DFT results

crystal  symmetry  system  method  remark  result
HfO2:Al,Sc (antipolar Pbca, Al = 3.12% of cations, Sc = 3.12% of cations, compensating V_O = 1.56% of O sites)  -  fully relaxed, single Hf30AlScO63 SQS  DFT (PBEsol)  not checked against measurements  shortest edge of the pseudocubic cell 4.988 Å; middle edge of the pseudocubic cell 5.030 Å; longest edge of the pseudocubic cell 5.205 Å
ZrN  Fm-3m  free-standing 1.72 nm thick (111) film, 13 atomic layers, both faces Zr-terminated, 300 K, current along [10-1]  PBEsol on rescaled r²SCAN geometries  not checked against measurements; functionals differ widely on its moments; another spin state competes  ballistic conductance per width 17.6 G₀/nm; ballistic conductance per cross-sectional area 0.797 ×10¹⁵ S/m²; ratio to the bulk's ballistic conductance per area 0.696; ratio to the bulk's conductivity (at the same constant relaxation time) 0.306; share of the ballistic conductance in the majority spin channel 50 %
O-site N dopant in amorphous InGaZnO (In/Ga/Zn = 4/1/1)  -  O site, d(O–In) = 2.05, 2.18, 2.26, 2.46 Å in the pristine structure  HSE06 (relaxed in HSE06)  a learned potential made the glass; not checked against measurements, and a related check on crystals missed; one site in one model  reaction energy of filling the O vacancy (negative if favourable) (from ½N2, charge 0 when empty and -1 when filled, Fermi level at the conduction band minimum) 1.20 eV; reaction energy of filling the O vacancy (negative if favourable) (from ½N2, charge +2 when empty and -1 when filled, Fermi level at the conduction band minimum) 2.08 eV
the gas-phase ion-pair formation e⁻ + HNEtMe → NHEt⁺ (rearranged) + CH3⁻ + e⁻  -  parent molecule: ethylmethylamine  r²SCAN-D4//ωB97X-D3(BJ)  not checked against measurements  thermochemical threshold energy at 0 K 8.64 eV
the gas-phase reaction Ta(OEt)5 + NH3 → Ta(NH2)(OEt)4 + EtOH  -  -  PBE0-D3(BJ)  -  magnitude of the transition state's imaginary frequency 832 cm-1; N-H distance in the transition state (breaking bond) 1.375 Å; Ta-O distance in the transition state (breaking bond) 2.248 Å; O-H distance in the transition state (forming bond) 1.138 Å; Ta-N distance in the transition state (forming bond) 2.194 Å
aqueous cleavage of the In-N bond of [In(OH)3-NH2]⁻ (a cluster model of InN in an alkali) by HF with H3O⁺  -  via initial addition of the incoming ligand to the metal, 1 M etchant as a preformed complex, 3 added explicit waters  r²SCAN-D4/SMD//B3LYP-D4  this method missed its lab check; includes the metal's uptake of water; the metal may hold too few waters  Gibbs energy of the reactant complex relative to the separated reactants (25 °C) -175.3 kJ/mol; Gibbs energy of the first transition state relative to the separated reactants (In-F forms, 25 °C) -146.3 kJ/mol; Gibbs energy of the intermediate relative to the separated reactants (with the bond whole and a new group other than water on the metal, 25 °C) -180.2 kJ/mol; Gibbs energy of the second transition state relative to the separated reactants (In-N breaks, 25 °C) -131.3 kJ/mol; Gibbs energy of the product complex relative to the separated reactants (25 °C) -161.7 kJ/mol
tetragonal Sn2Ru  No. 140  r²SCAN geometry  LAK  -  ballistic conductance per area (across the (001) plane) 0.607 ×10¹⁵ S/m²; ballistic conductance per area (across the (100) plane) 0.737 ×10¹⁵ S/m²; ballistic conductance per area (across the (110) plane) 0.687 ×10¹⁵ S/m²; ballistic conductance per area (across the (101) plane) 0.672 ×10¹⁵ S/m²; ballistic conductance per area (across the (111) plane) 0.668 ×10¹⁵ S/m²
gaseous HfCp⁺  -  singlet, cation of: (cyclopentadienyl)hafnium  ωB97X-D3(BJ)  a ground state's spin is unsure  shortest Hf-C distance (center to ligand) 2.400 Å; longest Hf-C distance (center to ligand) 2.446 Å
gas-phase oxidative addition Rh(hfac)(CO) + NH3 → RhH(hfac)(NH2)(CO)  -  hfac: hexafluoroacetylacetonate  r²SCAN-D4//ωB97X-D3(BJ)  the same calculation in ωB97M-V missed its lab check on activation energies  activation enthalpy at 298 K (from separated reactants, singlet path) -40.0 kJ/mol
germanium volume diffusion in crystalline fcc copper  -  -  RPBE  the same calculation in r2SCAN missed its lab check  migration barrier of the pair of substitutional Ge and a vacancy on Cu sites 0.68 eV
HfO2(001) (monoclinic, hydroxylated, bridging OH at 7.6 nm⁻²)  -  surface O atom (bonded to 2 Hf, and to Mo of the adsorbate; 0.2 Å below the adsorbate-free surface's top heavy atom) beside the adsorbed product of the step O-H* + MoO2Cl2 → O-MoO2Cl* + HCl, θ = 0.95 nm⁻²  r²SCAN+rVV10  the product may have lower forms  shortest bond length O-Hf 2.07 Å; longest bond length O-Hf 2.17 Å; bond length O-Mo (to the adsorbate) 1.98 Å
gaseous HfF4(PH3)  -  name: tetrafluoro(phosphine)hafnium  binary-encounter-Bethe (BEB) theory on Hartree-Fock orbitals with an ωB97M-V threshold  not checked against measurements; Hartree-Fock's electronic state may differ from DFT's  electron-impact ionization rate coefficient (Maxwellian electrons, kT = 2 eV) 5.9e-17 m³/s; electron-impact ionization rate coefficient (Maxwellian electrons, kT = 3 eV) 7.3e-16 m³/s; electron-impact ionization rate coefficient (Maxwellian electrons, kT = 5 eV) 7e-15 m³/s; electron-impact ionization rate coefficient (Maxwellian electrons, kT = 10 eV) 5.1e-14 m³/s
hexagonal InN  No. 186  Te solute atom at an N lattice site near the I2 SF on (0001), q = +1  r2SCAN meta-GGA  not checked against measurements  segregation energy (on the site nearest the fault plane, negative if bound, from the side of the polar fault on which the guest's energy is lower) -0.089 eV
pristine CoSi2(111) terminated by a complete Si–Co–Si triple layer  -  surface Si atom (bonded to 3 Co and 2 Si, and to Cl of the adsorbate; level with the adsorbate-free surface's top heavy atom) beside reacted SiMeCl3 (split into CH3Cl2Si (on Co and Si) and Cl (on Co and Si)), θ = 0.91 nm⁻²  r²SCAN+rVV10  other products may be lower  shortest bond length Si-Co 2.23 Å; longest bond length Si-Co 2.28 Å; shortest bond length Si-Si 2.55 Å; longest bond length Si-Si 2.57 Å; bond length Si-Cl (to the adsorbate) 2.37 Å
monoclinic ZrO2  No. 14  O vacancy (V_O), at the O site with 4 Zr neighbors (average distance 2.21 Å), spin moment 1 μB in the +1 charge state and 0 μB in the 0 charge state, with the +1 charge state in a metastable structure  DD-r²SCAN  such values missed their lab check  vertical emission energy if radiative (electron capture at charge +1) 1.01 eV; vertical photoionization energy (electron release from charge 0) 2.82 eV
the reaction IrCl2* → IrCl* + Cl* on Ir(111)  -  -  optB88-vdW//rev-vdW-DF2  this method puts whole depositions too far uphill; a bond is so stretched that an adsorbate may be little more than its pieces  reaction energy (each species adsorbed separately) -0.16 eV
tetragonal Ta2Si  No. 140  Ta interstitial (Ta_i)  r2SCAN meta-GGA  not checked against measurements; its lowest form is Ta on Si's site plus Si interstitial  effective formation energy (stoichiometric crystal at 300 °C) 7.52 eV; binding energy (positive if they attract) (Ta on Si's site and Si interstitial) 1.44 eV
GaN(10-10) with NH2 on every surface Ga and H on every surface N, one per atom  -  reaction NH2* + aniline → NHPh* + NH3 (surface group's replacement), in-plane supercell area 0.99 nm²  RPBE//r²SCAN+rVV10  not checked against measurements  adsorption energy before reaction (negative if bound) 0.12 eV; reaction energy (from the separated reactants to the separated products) 0.41 eV; reaction energy (from the separated reactants to the separated products, at the best site found) 0.29 eV; reaction energy (from the separated reactants to the adsorbed products, before desorption) 0.38 eV; desorption energy of the gaseous product 0.03 eV
amorphous-phase In2O3  -  O atom (neighbours In at 2.07 Å (which has 4 O), In at 2.11 Å (5 O), In at 2.16 Å (6 O); 2.58 Å from the defect) at an O vacancy (charge 0; the missing O was bonded to 3 In; nearest metals In at 1.7 Å, In at 2.1 Å, In at 2.3 Å, In at 3.3 Å and In at 4.0 Å)  LAK with a full core hole on r²SCAN geometries  such values missed their lab check; a learned potential made the glass; the structure isn't a minimum in HSE06; it may ionize in a larger cell  shift of the onset of the O K-edge absorption (relative to the same atom without the defect) -0.13 eV; shift of the centroid of the O K-edge absorption (relative to the same atom without the defect) -0.18 eV
amorphous Si3N4 with 4.3 NH2 and 4.3 NH per nm²  -  reaction [C2H3O2]* + HfCp(OMe)3 → OMe* + [C2H3O2]Hf(C5H5)(OMe)2 (HfCp(OMe)3 = (cyclopentadienyl)trimethoxohafnium) at a full inhibitor layer of acetic acid (bound by AcOH + NH2* → C2H3O2* + NH3; 4.3 per nm²), 1.16 nm² cell  optB88-vdW//r²SCAN+rVV10  not checked against measurements; a higher saddle may lie on the way; from a constrained structure, not a true saddle; its edge-sharing tetrahedra may be unusually reactive; one patch of a glass that a learned potential made; the slab has a lower form  transition-state energy (relative to the separated reactants) 0.43 eV; activation barrier (from the adsorbed state) 1.41 eV
I2* → 2 I* on Si-terminated IrSi(011) (b < a < c setting)  -  -  rev-vdW-DF2  the saddle is mainly another motion than the bond's breaking  I-I distance in the transition state (breaking bond) 3.05 Å; magnitude of the transition state's imaginary frequency (rigid slab) 17 cm-1; net Bader charge on the adsorbate in the transition state -0.43 e; zero-point correction to the forward barrier 0.00 eV
the aqueous cleavage of the Ge-Sn bond of GeH2(OH)-SnH3 (a cluster model of GeSn) by HF  -  3 further explicit waters, etchant at 1 mol/L, associative path  ωB97M-V/SMD//B3LYP-D4  this method missed its lab check  Gibbs energy barrier at 25 °C (largest rise from the reactants or any minimum reached first) 114.6 kJ/mol; log10 of the Eyring rate per bond in s⁻¹ (25 °C, 1 mol/L of etchant) -7.3; log10 of the second-order Eyring rate constant per bond in L mol⁻¹ s⁻¹ (25 °C, dilute limit) -7.3
reaction CuCl(CO)(g) + e⁻ → Cu(CO)⁺(g) + Cl(g) + 2e⁻  -  -  PBE0-D3(BJ)//ωB97X-D3(BJ)  not checked against measurements  thermochemical threshold energy at 0 K 11.65 eV
cleavage of the Zr-O bond in Zr(OH)3-OSi(OH)3 (a model cluster for Zr silicate) by aqueous H3PO4  -  3 additional explicit water molecules, 1 M etchant, pathway in which the metal first binds the incoming group  ωB97M-V/SMD//B3LYP-D4  this method missed its lab check; includes the metal's uptake of water; the metal may hold too few waters; forms with a further bridge, which can be much lower, were left out  electronic energy of the product complex relative to the separated reactants -145.1 kJ/mol
amorphous SiO2 with 4.1 OH/nm²  -  reaction O-H* + MoOCl4 → O-MoCl4(OH)*, in-plane cell area 1.45 nm²  ωB97M-V//r²SCAN+rVV10  r2SCAN+rVV10 missed its lab check on barriers; one patch of a glass that a learned potential made; the slab has a lower form  activation barrier (from the adsorbed state) 1.23 eV; transition-state energy (relative to the separated reactants) 0.25 eV
otherwise hydrogen-saturated 2×1 silicon (001) surface  -  band of the Si-H stretch of SiH2 bonded to two Si (the lower in wavenumber of 2 such; one mode per cell) at the reacting site before the step Cl* + H* → HCl(g) (with one atom from each of two neighbouring top atoms that aren't dimerised (SiH-Cl and SiH-H); each site atom also has an outer H), 2.4 nm² per periodic cell  rev-vdW-DF2  -  mean length of the stretching bonds 1.504 Å
antiparallel bilayer of PtSe2 on ZrS2 midway between AbC AcB and AbC BaC stacking  -  atomic planes listed from the bottom, A/B/C for anions, layers strained to share one in-plane unit cell  optB86b-vdW  not checked against measurements  electrostatic potential step (vacuum above minus below) 36.7 mV
the asymmetric 35.4° grain boundary (1 -4 1)/(-11 -4 5) (Σ27) in bcc Ta  -  -  r2SCAN meta-GGA  not checked against measurements  grain boundary energy 1.36 J/m²
hydroxylated α-Al2O3(0001), with 5.1 terminal OH and 5.1 bridging OH per nm²  -  reaction O-H* + HfCl4 → O-HfCl3* + HCl (first ligand exchange), A_cell = 1.37 nm²  rev-vdW-DF2//r²SCAN+rVV10  r2SCAN+rVV10 missed its lab check on barriers; a higher saddle may lie on the way; other bonds change too  activation barrier (from the adsorbed state) 1.45 eV; overall barrier (largest rise from any state to a later one, desorption included) 1.45 eV
single Y adatom on a free-standing pristine 1H-TaS2 monolayer  -  -  rev-vdW-DF2  the same calculation in r2SCAN+rVV10 missed its lab check  binding energy (at its deepest site, against the free atom, positive if bound) 6.66 eV; energy relative to the free atom (at the transition state for passing through) -2.69 eV; energy relative to bulk Y (at its deepest site) -2.43 eV; energy relative to bulk Y (at the transition state for passing through) 1.54 eV
imidazole adsorbed on Mo(110), with half a layer of O in threefold hollows (2×1)  -  molecularly adsorbed at 0.89 per nm²  r²SCAN+rVV10  at best metastable, as a reacted form is lower in r2SCAN+rVV10  shortest bond from adsorbate N to surface Mo 2.30 Å; largest change in C-N bond length on adsorption 0.028 Å; largest change in C-C bond length on adsorption -0.010 Å
freestanding monolayer h-BN with adsorbed F2  -  coverage 0.74 per nm², reacted: split into F (on N) and F (on B), 1 F-F bond opened  r²SCAN+rVV10  not checked against measurements; other products may be lower  reactive adsorption energy from the gas (negative if exothermic) -1.73 eV